Simulation summary

Al₀.₂₅Ga₀.₇₅N/GaN(0001) with the Al₀.₂₅Ga₀.₇₅N coherently strained to the substrate, Ga atom (bonded to 3 N at 1.88 Å and 1 H at 1.95 Å; bonded to the added H; 4.3 Å into the GaN from the interface at the Ga face (0001) of GaN) at interstitial H (charge +1; 2.4 Å into the GaN from the interface at the Ga face (0001) of GaN) in a stack by HSE06 hybrid DFT (remark: one small model of the interface; the alloy is an ordered stand-in) -> intrinsic-atomic-orbital (IAO) charge of Ga (ground state) 0.86 e
SiO2 on the polar faces of GaN, Ga atom (bonded to 2 O at 1.83 to 2.06 Å and 2 N at 1.90 Å; 2.0 Å from the defect's centre; 0.8 Å into the GaN from the interface at the Ga face (0001) of GaN) at an N vacancy (charge +3; 1.3 Å into the GaN from the interface at the Ga face (0001) of GaN) in a stack by HSE06 hybrid DFT (remark: one small model of the interface; includes a wider rearrangement of the stack; atoms move off their sites) -> intrinsic-atomic-orbital (IAO) charge of Ga (ground state) 1.03 e
Al₂SiO₅/GaN(0001) stack, Ga atom (bonded to 4 N at 1.92 to 1.95 Å; 1.9 Å from the defect's centre; 1.7 Å into the GaN from the interface at the N face (000-1) of GaN) at an N dangling bond (backed by three Ga) (charge 0; spin moment 1 μB; 1.2 Å into the GaN from the interface at the N face (000-1) of GaN) in a stack by HSE06 hybrid DFT (remark: one small model of the interface) -> intrinsic-atomic-orbital (IAO) charge of Ga (ground state) 0.86 e
amorphous HfO2 on amorphous InGaZnO4, Ga atom (bonded to 3 O at 1.85 to 1.92 Å and 1 In at 2.77 Å; 1.5 Å from the defect's centre; 6.8 Å into the amorphous InGaZnO4 from the interface) at an O vacancy (charge 0; 6.3 Å into the amorphous InGaZnO4 from the interface) in a stack by HSE06 hybrid DFT (remark: one small model of the interface; includes a wider rearrangement of the stack) -> intrinsic-atomic-orbital (IAO) charge of Ga (ground state) 0.69 e
Al₀.₂₅Ga₀.₇₅N capped with SiO₂ on its polar surfaces, Ga atom (bonded to 1 O at 1.90 Å and 3 N at 1.91 to 1.94 Å; bonded to the added O; 1.4 Å into the Al0.25Ga0.75N from the interface at the N face (000-1) of Al0.25Ga0.75N) at an N dangling bond (backed by two Ga and one Al) with O in place of the N (charge 0; 1.1 Å into the Al0.25Ga0.75N from the interface at the N face (000-1) of Al0.25Ga0.75N) in a stack by HSE06 hybrid DFT (remark: one small model of the interface) -> intrinsic-atomic-orbital (IAO) charge of Ga (ground state) 0.95 e
a-Al₂O₃/a-InGaZnO₄ stack, Ga atom (bonded to 3 O at 1.88 to 2.10 Å and 1 Zn at 2.46 Å; 1.4 Å from the defect's centre; 2.7 Å into the amorphous InGaZnO4 from the interface) at an O vacancy (charge 0; 3.9 Å into the amorphous InGaZnO4 from the interface) in a stack by HSE06 hybrid DFT (remark: one small model of the interface; includes a wider rearrangement of the stack) -> intrinsic-atomic-orbital (IAO) charge of Ga (ground state) 0.40 e
GaN capped with Si₃N₄ on its polar surfaces, Ga atom (bonded to 3 N at 1.92 to 1.93 Å; 2.0 Å from the defect's centre; 5.9 Å into the GaN from the interface at the Ga face (0001) of GaN) at an N vacancy (charge +1; 6.0 Å into the GaN from the interface at the N face (000-1) of GaN) in a stack by HSE06 hybrid DFT (remark: one small model of the interface) -> intrinsic-atomic-orbital (IAO) charge of Ga (ground state) 0.71 e